[HSE06-D3(BJ)//r2SCAN+rVV10] Si(100)-(2×1), with one H on each dimer atom, etch step (*Si)2(*SiH)GeH + HCl(g) → (*Si)2GeHCl + *SiH2 (HCl breaking the Ge-Si dimer bond; Ge in place of the reacting Si atom), 1.18 nm² cell (remark: not checked against measurements): adsorption energy of the reactant in the initial state, negative when bound = -0.18 eV, E(product) − E(separated reactants) = -0.60 eV